compound & case & functional & remark & saddle-point energy relative to the isolated reactants [eV] & reaction barrier from the adsorbed state [eV] \\
\hline
methylated a-SiO2 (SiOCH model) with 2.8 Si-CH3 and 1.4 OH per nm² & reaction O-[C3H9Si]* + Ta(NMe2)5 → O-Ta(NMe2)4* + [C3H9Si]NMe2 (Ta(NMe2)5 = pentakis(dimethylamido)tantalum) at a full inhibitor layer of (dimethylamino)trimethylsilane (bound by SiMe3(NMe2) + H* → SiC3H9* + C2H7N; 0.7 per nm²), 1.45 nm² supercell & optB88-vdW//r2SCAN+rVV10 & not checked against measurements; a higher saddle may lie on the way; from a constrained structure, not a true saddle; one patch of a glass that a learned potential made; the slab may have a lower form & 1.56 & 2.68 \\